DFT results

Formula & Space group & Method & Remark & Formation energy referenced to the Imm2 phases of Sn$_{2}$HgSeTe$_{2}$ and Sn$_{2}$CdSeTe$_{2}$ [meV/atom] \\
\hline
Sn4CdHgSe2Te4 & C2 & LDA & doubtful: it includes the strain energy of another functional's geometry & 1.862 \\